DFT results

| formula | space group | theory | net magnetization [μ_B/atom] |
|---|---|---|---|
| Ca₃AlP₃ | Pnma, No. 62 | r2SCAN+rVV10 | 0.00 |